First-principles data

r2SCAN+rVV10 run on NaBa2AlP3 [C2/m, No. 12] finished: mean Na Bader volume = 10.8 Å³, mean Ba Bader volume = 27.4 Å³, mean Al Bader volume = 6.9 Å³, mean P Bader volume = 37.5 Å³
r2SCAN+U+rVV10 run on CoMn2O6 [P-31m, No. 162] finished: mean Co Bader volume = 6.8 Å³, mean Mn Bader volume = 6.8 Å³, mean O Bader volume = 12.0 Å³
DFT-r2SCAN run on BaOs4Sb12 [Im-3] finished: mean Ba Bader volume = 25.2 Å³, mean Os Bader volume = 22.0 Å³, mean Sb Bader volume = 25.2 Å³
DFT-r2SCAN run on TlAs4F13 [I-4, No. 82] finished: mean Tl Bader volume = 30.9 Å³, mean As Bader volume = 14.7 Å³, mean F Bader volume = 15.2 Å³
DFT-r2SCAN run on Au4Zn2AlSn [R-3m, No. 166] finished: mean Au Bader volume = 22.7 Å³, mean Zn Bader volume = 12.3 Å³, mean Al Bader volume = 6.5 Å³, mean Sn Bader volume = 21.5 Å³
DFT-r2SCAN run on Sc4SnC2S [P-6m2, No. 187] finished: mean Sc Bader volume = 10.3 Å³, mean Sn Bader volume = 33.7 Å³, mean C Bader volume = 18.3 Å³, mean S Bader volume = 23.2 Å³
DFT-r2SCAN run on CaScAgIn [F-43m, No. 216] finished: mean Ca Bader volume = 13.8 Å³, mean Sc Bader volume = 14.3 Å³, mean Ag Bader volume = 30.5 Å³, mean In Bader volume = 36.0 Å³
DFT-r2SCAN run on Sc6GaSb2 [P-62m, No. 189] finished: mean Sc Bader volume = 14.6 Å³, mean Ga Bader volume = 36.3 Å³, mean Sb Bader volume = 41.1 Å³